We ran r2SCAN+rVV10 on an α-Pt2Si(100)/stannite Cu2CdGeTe4(001) stack and found that its minimum atom–atom distance between film and substrate is 2.37 Å and its interface dipole (ID) is 0.793 eV.